Simulation summary

formula & space group & case & method & workfunction [eV] \\
\hline
Rh$_2$BaSb & R-3m, rhombohedral & (11-20) surface plane, 6.7 Å thick layer & DFT-HSE06 & 3.42 \\